Simulation summary

Q: What does r2SCAN give for Tl₂MgF₄ (space group I4/mmm, tetragonal)?
A: The calculated band-gap energy is 4.04 eV.

Q: What does r2SCAN give for LaIrSn3 (space group I4mm)?
A: The interband imaginary permittivity ε″ at 3 eV is 16 and the interband imaginary permittivity ε″ at 5 eV is 8.5.

Task: estimate the r2SCAN result for TiZn₃ (space group P6₃/mmc, hexagonal).
Answer: G 49.8 GPa, modulus of elasticity 131 GPa, Poisson ratio (ν) 0.31, volumetric mass density 7.03 g/cm3, incompressibility K 115 GPa and universal elastic anisotropy (A_U) 0.41

Q: What does r2SCAN give for La12Zn5In (space group Immm)?
A: The Fermi-level DOS projected onto La 5d orbitals (per eV per La atom) is 1.08, the Fermi-level DOS projected onto La 4f orbitals (per eV per La atom) is 0.11, the Fermi-level DOS projected onto Zn 3d orbitals (per eV per Zn atom) is 0.016, the Fermi-level DOS projected onto In 5s orbitals (per eV per In atom) is 0.032 and the Fermi-level DOS projected onto In 5p orbitals (per eV per In atom) is 0.60.

Task: estimate the HSE06 result for ScZrSe₂ (space group Imm2, orthorhombic).
Answer: calculated band-gap energy 0.00 eV

Task: estimate the r2SCAN result for ZrCoSn (space group Pnma).
Answer: DOS at the Fermi level (SOC included) 0.54 per eV per atom

Q: What does r2SCAN shifted to the HSE06 gap with spin–orbit coupling give for Rb₃IrF₆ (space group C2/m, monoclinic)?
A: The E_onset (direct absorption, α = 1/μm) is 7.65 eV, the calculated absorption threshold measured from the band-gap energy is 3.33 eV, the E_onset (direct absorption, α = 10/μm) is 8.91 eV, the linear absorption coefficient (direct transitions, 589 nm) is 0.00 per μm and the ideal solar cell efficiency η (thickness L = 0.5 μm, direct absorption) is 0.0 %.

Q: What does r2SCAN give for YAgSn₂ (space group P4/mmm, tetragonal)?
A: The avg. Bader charge (Y) is 1.55 e, the avg. Bader charge (Ag) is -0.44 e and the avg. Bader charge (Sn) is -0.55 e.